First-principles data

When a free-standing (111) film of 2 cation layers cut from polar orthorhombic (Pca21) ZrO2 (polar axis c, with 1 × (OH⁻ added on the positive face and H⁺ added on the negative face) per 46 Å² cell) is calculated with one-shot HSE06 on r2SCAN+rVV10 orbitals and geometries (remark: not checked against measurements; sensitive to the arrangement of H; the k-mesh can miss a band edge), the ionization energy (IE) of the surface toward which the polarization points is 7.32 eV, the ionisation potential at the negatively polarised face is 6.99 eV, the EA (positive polar face) is 2.08 eV, the electron affinity (negative polarization face) is 1.76 eV and the computed band gap (counting any surface states) is 5.23 eV. We ran HSE06 on r2SCAN+rVV10 geometries on a free-standing (110) film of 6 cation layers cut from tetragonal (P42/nmc) HfO2 (indexed on a 3.6 × 3.6 × 5.2 Å cell, with 1 × (O replaced by 2 F) on each face per 26 Å² cell) (remark: not checked against measurements; it may have no barrier to the lower form; only metastable; the k-mesh can miss a band edge) and found that its IP (surface with the higher vacuum level) is 9.07 eV, its IE (lower-E_vac face) is 8.93 eV, its χ (face with higher E_vac) is 3.33 eV, its electron affinity (E_vac − EC), lower-E_vac surface is 3.19 eV and its computed band gap (counting any surface states) is 5.74 eV. When a freestanding (110)-oriented Hf0.5Zr0.5O2 thin film 4 cation layers thick, cut from the ferroelectric orthorhombic Pca2_1 phase (polar axis along c, alternating Hf and Zr planes, clean surfaces) is calculated with r2SCAN+rVV10 (remark: the same calculation in HSE06 missed its lab check; the k-mesh can miss a band edge), the ionization energy (IE) from the bulk VBM to the mean vacuum level of the two faces is 6.17 eV.